DFT results

With hybrid DFT (HSE06), we obtain for neutral V_O (4-fold site) in AcScO3 [Imma, no. 74] (30-atom supercell, referenced to the pure elements) a defect formation energy of 6.5 eV.
Calculations on ZrMn6AlInSn4 [P-6m2, no. 187] with PET-OMat-S (machine-learned potential) yield an energy of formation of -0.1 eV/atom.